Calculations on the gas-phase dissociation Zr(MeCp)2(OMe) → Zr(MeCp)2 + OCH3 with r²SCAN-D4//ωB97X-D3(BJ) (remark: not checked against measurements) yield a BDE at 0 K of 4.63 eV.

With B2GP-PLYP-D3(BJ)//ωB97X-D3(BJ), we obtain for the dissociation of HSCH2CH2SH into HSCH2CH2S and H in the gas phase (parent molecule: 1,2-ethanedithiol) (remark: not checked against measurements) a BDE at 0 K of 3.57 eV.

Calculations on the gas-phase dissociation RhCp(C2H4)2 → RhCp(C2H4) + C2H4 with r²SCAN-D4//ωB97X-D3(BJ) (remark: not checked against measurements) yield a BDE at 0 K of 1.83 eV.

Calculations on the gas-phase dissociation In(C5Me5)Me → InMe + C5Me5 with B2GP-PLYP-D3(BJ)//ωB97X-D3(BJ) (remark: not checked against measurements) yield a BDE at 0 K of 1.12 eV.